Calculated properties

strontium nitrate (Pa-3, No. 205), Va_Sr defect, at the chemical potentials of the host's decomposition phases by r²SCAN with HSE06 band edges → defect formation energy E^f for a mid-gap Fermi level 4.61 eV
orthorhombic palladium disulfide, N_S defect, in the growth limit that most favours this defect by r²SCAN+rVV10 with HSE06 band edges → defect formation energy of the 0 charge state for EF at the valence band edge 3.40 eV, defect formation energy of the -1 charge state for EF at the valence band edge 3.58 eV